First-principles data

Task: estimate the r²SCAN result for ZrTi3Si8 (space group Amm2) (+0.75% uniaxial strain along [100]).
Answer: E_strain 0.722 meV/atom and applied uniaxial stress (σ > 0 for tension) 2.018 GPa

Task: estimate the LDA result for AgInAsI (space group #160) (-4.5% (112̄0) biaxial strain).
Answer: out-of-plane strain normal to (112̄0) 4.658 %

Q: What does PET-OMat-S (machine-learned potential) give for Co2Ti2SiGe (space group P-6m2)?
A: The E_form is -0.26 eV atom⁻¹.

Task: estimate the r²SCAN+D3(BJ) result for PHF₂ (space group #19) ((001)-plane biaxial strain: +2%, cell clamped out of plane) (remark: doubtful).
Answer: effective mass of electrons 0.83 m0

Task: estimate the SevenNet-l3i5 (machine-learned potential) result for LiCu3O2 (space group R-3m) (remark: without LO-TO splitting).
Answer: top zone-centre optical mode 639 1/cm

Q: What does LDA give for AuLi₂AsS₄ (space group #111) (remark: doubtful: the gap is so narrow that the bands may be inverted)?
A: The m_h* (harmonic average over directions) is 0.607 m0.

Task: estimate the PET-OMat-S (machine-learned potential) result for CoFeB (space group #46).
Answer: compression modulus 241 GPa

Task: estimate the r²SCAN result for W₅Mo₂N₇ (space group #187) (uniaxial strain ∥ [0001]: +1%).
Answer: ⟨ε_⊥⟩ -0.306 %